First-principles data

| formula | space group | system | theory | result |
|---|---|---|---|---|
| YAg2Al2(110) surface | P4/nmm | thickness t = 4.2 Å | DFT-r2SCAN | average nearest-neighbor distance 2.713 Å; height difference between the highest and lowest nuclei in the film 2.793 Å; minimum nearest-neighbour distance 2.593 Å |
| In4GaP3As2(100) surface | Imm2 | thickness t = 4.1 Å | DFT-r2SCAN | average nearest-neighbor distance 2.443 Å; height difference between the highest and lowest nuclei in the film 2.929 Å; minimum nearest-neighbour distance 2.285 Å |
| Rh3CuZn2(010) surface | Cmmm | thickness t = 12.6 Å | DFT-r2SCAN | average nearest-neighbor distance 2.558 Å; height difference between the highest and lowest nuclei in the film 10.79 Å; minimum nearest-neighbour distance 2.536 Å |
| AgAl(110) surface | P4/mmm | thickness t = 10.1 Å | DFT-r2SCAN | average nearest-neighbor distance 2.806 Å; height difference between the highest and lowest nuclei in the film 8.161 Å; minimum nearest-neighbour distance 2.757 Å |
| Hf2TiS5Se | Cm | two-dimensional structure, 2 ML | HSE06+D3 | average nearest-neighbor distance 2.487 Å; thickness excluding van der Waals radii 9.151 Å; avg. interlayer spacing 6.102 Å |
| AgS2(001) surface | Pa-3 | thickness t = 15.3 Å | DFT-r2SCAN | average nearest-neighbor distance 2.213 Å; height difference between the highest and lowest nuclei in the film 13.61 Å; minimum nearest-neighbour distance 2.004 Å |
| La3Al2Sn2(010) surface | Immm | thickness t = 4.6 Å | DFT-r2SCAN | average nearest-neighbor distance 2.894 Å; height difference between the highest and lowest nuclei in the film 2.705 Å; minimum nearest-neighbour distance 2.669 Å |
| PtNiSb4(110) surface | P2/m | thickness t = 12.6 Å | DFT-r2SCAN | average nearest-neighbor distance 2.525 Å; height difference between the highest and lowest nuclei in the film 10.66 Å; minimum nearest-neighbour distance 2.440 Å |